First-principles data

hexagonal tantalum ruthenium nitride Ta2RuN3 [P-62m] | HSE12 | computed band gap 0.00 eV
monoclinic Ti-Co-Ni-Zn compound Ti3CoNi3Zn [Cm] | DFT (PBEsol) | volume 12.6 Å³ per atom